Simulation summary

With TASK, we obtain for a regular Si-Si bond with added H and OH near the interface of nitrided SiO2 on Si(001) (located in Si, interface 1 at a distance of 1.2 Å) (remark: one site in one model; shallow levels aren't counted; a lower structure may be missing) a stable charge across the gap of Si of 0.00 e.